Computed values

HSE06 + spin-orbit coupling predicts that the In₀.₃₇₅Ga₀.₆₂₅As₀.₆₂₅P₀.₃₇₅/In₀.₅Al₀.₃₁₂₅Ga₀.₁₈₇₅P heterojunction on a (001) GaAs substrate has a CBO (In₀.₅Al₀.₃₁₂₅Ga₀.₁₈₇₅P − In₀.₃₇₅Ga₀.₆₂₅As₀.₆₂₅P₀.₃₇₅) of 0.355 eV, a VBO (In₀.₃₇₅Ga₀.₆₂₅As₀.₆₂₅P₀.₃₇₅ − In₀.₅Al₀.₃₁₂₅Ga₀.₁₈₇₅P) of 0.591 eV, a calculated energy gap of In₀.₃₇₅Ga₀.₆₂₅As₀.₆₂₅P₀.₃₇₅ of 1.25 eV and a calculated energy gap of In₀.₅Al₀.₃₁₂₅Ga₀.₁₈₇₅P of 2.20 eV.